DFT results

hybrid DFT (HSE06) predicts that the silicon–germanium complex (Si_{i}–Ge_{Si}) in Si (charge -1, spin 1/2, about Cs symmetry, nucleus: Si with 4 Si at 2.33 to 2.35 Å, 3.99 Å from the atom with the most spin, mean of 2 alike) (remark: probably depends on the cell's size; sensitive to the k-mesh; the isotropic part lacks core polarization) has a weakest principal silicon-29 hyperfine coupling of -35.7 MHz, a middle principal silicon-29 HFC value by magnitude of -36.0 MHz and a ²⁹Si A-tensor eigenvalue of greatest magnitude of -37.0 MHz.
hybrid DFT (HSE06) predicts that F on C's site in 4H-SiC (P63mc) (4H polytype, charge +2, spin 1/2, on the quasi-cubic site of C, about Cs symmetry, nucleus: Si with 3 C at 1.82 to 1.84 Å, with the most spin, mean of 2 alike) (remark: this charge is never the stable one; the isotropic part lacks core polarization) has a weakest principal silicon-29 hyperfine coupling of -64.8 MHz, a middle principal silicon-29 HFC value by magnitude of -65.8 MHz and a ²⁹Si A-tensor eigenvalue of greatest magnitude of -159 MHz.
hybrid DFT (HSE06) predicts that Mn on Si's site in beta-Si3N4 (P63/m) (charge -2, spin 5/2, about Cs symmetry, nucleus: Si with 4 N at 1.65 to 1.76 Å, 3.04 Å from the atom with the most spin, mean of 2 alike) (remark: the isotropic part lacks core polarization) has a weakest principal silicon-29 hyperfine coupling of -3.80 MHz, a middle principal silicon-29 HFC value by magnitude of -4.11 MHz and a ²⁹Si A-tensor eigenvalue of greatest magnitude of -5.57 MHz.
hybrid DFT (HSE06) predicts that the hydrogen–hydrogen complex (H_{i}–H_{i}) in alpha-quartz SiO2 (charge -1, spin 1/2, about C2 symmetry, nucleus: Si with 2 H at 1.63 Å and 4 O at 1.68 to 1.73 Å, 1.63 Å from the atom with the most spin) (remark: this charge is never the stable one; the isotropic part lacks core polarization) has a weakest principal silicon-29 hyperfine coupling of 35.6 MHz, a middle principal silicon-29 HFC value by magnitude of 71.2 MHz and a ²⁹Si A-tensor eigenvalue of greatest magnitude of 75.7 MHz.